Compound & Space group & Case & Functional & Result & observed \\
\hline
orthorhombic BaAu$_2$SnS$_4$ & C222$_1$, orthorhombic & - & r2SCAN+rVV10 & integrated molar absorption coefficient of the strongest IR line 250 km/mol per formula unit; total IR intensity per unit volume 7.55 km/mol per Å³; IR intensity ratio I$_{max}$/ΣI 16 %; maximum zone-center phonon frequency without the nonanalytic correction 352 cm⁻¹ & - \\
monoclinic SiSeS & P2$_1$/c, monoclinic & - & B3LYP, of the electrons alone, at long wavelengths & birefringence δ 0.487; n 1.625 & - \\
hexagonal LiMgIn & P6$_3$/mmc, hexagonal & - & DFT-r2SCAN & net spin moment 0.00 μB/atom & - \\
D019 MoIr$_3$ & - & - & DFT-r2SCAN & density ρ 19.42 g/cm³; energy relative to competing phases -68 meV atom⁻¹; cohesive energy (E$_{coh}$) 7.11 eV atom⁻¹; density of states at the Fermi level 0.53 per eV per atom & - \\
orthorhombic NdCrB$_4$ & Pbam, orthorhombic & (010) face & DFT-r2SCAN & electron work function 3.67 eV & - \\
cubic CdTe & F$\bar{4}$3m, cubic & temperature: 300, grain: 20 & Boltzmann equation in PET-MAD, on a structure that the potential relaxed and DFT didn't & average κ$_L$ at 300 K (MLIP, BTE) 5.56 W/m·K; lattice thermal conductivity along the most conductive direction at 300 K from the Boltzmann transport equation with a machine-learned potential 5.56 W/m·K; smallest principal value of the MLIP-based BTE lattice thermal conductivity tensor at 300 K 5.56 W/m·K; ratio of largest to smallest principal lattice thermal conductivity at 300 K from the phonon Boltzmann equation with a machine-learnt potential 1.00; average isotopically pure lattice thermal conductivity at 300 K (BTE, machine-learning potential) 5.67 W/m·K; MLIP-BTE average phonon linewidth normalized by frequency at 300 K 3.17 % & thermal conductivity = 5.85 W/(m K) (sphalerite, 300 K) \\
orthorhombic Sc$_2$SbSe & Pmmn, orthorhombic & - & DFT-r2SCAN & shear modulus G 48 GPa; Young's modulus of elasticity 118 GPa & - \\
rhombohedral V$_3$N$_2$ & R$\bar{3}$c, rhombohedral & - & isotropic Eliashberg theory in r2SCAN & superconducting transition temperature from isotropic Eliashberg theory 9.9 K & - \\
hexagonal Sc$_2$NS & P6$_3$/mmc, hexagonal & - & phonons alone in PBEsol, at 300 K & electron mean free path at 300 K 7.4 nm & - \\
tetragonal Hf$_2$ZnSb$_3$ & P$\bar{4}$m2, tetragonal & - & DFT-r2SCAN & net spin moment 0.00 μB/atom & - \\
tetragonal CdIn$_2$SnAs$_4$ & I$\bar{4}$2m, tetragonal & - & r2SCAN+rVV10 & T$_{vis}$ (daylight, 10 nm thick film) 33 %; plasmonic quality factor −ε$_1$/ε$_2$ at 1550 nm 0.00; R(1550 nm) 33 %; polarization contrast in reflectance at 1550 nm 0 points & - \\
Y3C2 & P-3m1 & - & DFT-r2SCAN & electron–phonon coupling constant times mean square phonon energy (r2SCAN, including any spin–orbit correction) 190 meV²; electron-phonon-coupling-weighted log-average phonon energy 23.7 meV & - \\
monoclinic RbLiZn$_3$O$_4$ & Cm, monoclinic & - & DFT-r2SCAN & heat of formation -1.67 eV atom⁻¹ & - \\
cubic Y$_3$Ni$_4$Ga$_4$ & I$\bar{4}$3m, cubic & - & DFT-r2SCAN & mean linear thermal expansion coefficient at 300 K within the full quasi-harmonic approximation (r2SCAN) 11.9 ×10⁻⁶ K⁻¹; degree of cancellation of the positive thermal expansivity contribution by negative-γ phonon modes at T = 300 K (r2SCAN meta-GGA) 0.00 % & - \\
tetragonal Cd$_3$BeS$_4$ & I$\bar{4}$2m, tetragonal & - & DFT-r2SCAN & κ$_{ph}$,a (300 K, r2SCAN BTE) 6.72 W/m·K; lattice thermal conductivity along the b axis at 300 K (BTE, r2SCAN) 6.72 W/m·K; r2SCAN BTE lattice thermal conductivity along c at 300 K 5.89 W/m·K; MFP below which phonons contribute 50% of κ$_{lat}$ at 300 K (r²SCAN, BTE) 149.3 nm; isotopically pure average lattice thermal conductivity at 300 K (r2SCAN, BTE) 6.64 W/m·K; r2SCAN BTE 4ph share of heat-carrying phonon scattering at T = 300 K 14.6 % & - \\
cubic Mn$_3$GeC & Pm$\bar{3}$m, cubic & - & DFT-r2SCAN & heat of formation -0.10 eV atom⁻¹ & - \\
BFe$_{4}$Ho & P6/mmm & - & r2SCAN+rVV10 & density ρ 8.61 g/cm³; density of states at the Fermi level 0.37 per eV per atom & - \\
tetragonal Co$_5$Al$_4$Ge & P4/mmm, tetragonal & - & DFT-PBEsol & calculated E$_{gap}$ 0.00 eV & - \\
monoclinic NaMgBO$_3$ & C2/c, monoclinic & - & G₀W₀@r2SCAN, with spin-orbit coupling where it matters, averaged at 300 K, over all directions & average hole effective mass (G0W0) 1.61 m_e & - \\
cubic PaCu$_2$In & Fm$\bar{3}$m, cubic & - & DFT-r2SCAN & phonon-limited resistivity at 300 K along the most conductive direction (r2SCAN) 16.51 μΩ·cm & - \\
hexagonal CaPdPb & P$\bar{6}$2m, hexagonal & (20$\bar{2}$1) face & DFT-r2SCAN & surface energy 0.79 J/m2 & - \\
tetragonal Cd$_4$BeTe$_5$ & I$\bar{4}$, tetragonal & - & r2SCAN+rVV10 & heat of formation -0.49 eV atom⁻¹ & - \\
tetragonal Fe$_2$MnGa & P4/mmm, tetragonal & - & DFT-r2SCAN & calculated E$_{gap}$ 0.00 eV & - \\
lithium niobite (LiNbO$_2$) & - & gap: own, wavelength: 589, thickness: 500 & r2SCAN with independent particles and r2SCANh's gap, at long wavelengths & long-wavelength refractive index (IPA) 2.786; static birefringence Δn (IPA) 0.955 & - \\